Computed values

At the DFT-r2SCAN level, Ag at the fcc Cu Σ13 (510)[001] symmetric tilt boundary (substitutional at the most compressed Cu site, one solute per 0.98 nm²) (remark: this method missed its lab check) shows an E_seg relative to a substitutional site in bulk Cu (negative if bound) of 0.43 eV.